{"compound": "C16H18ClN3O", "space_group": "P-1", "method": "r²SCAN+rVV10", "n(N 2p) per atom summed over filled states": 3.4, "VBM-referenced center of mass of the occupied N 2p partial DOS [eV]": -5.68, "n(Cl 3p) per atom summed over filled states": 5.1, "VBM-referenced center of mass of the occupied Cl 3p partial DOS [eV]": -3.69}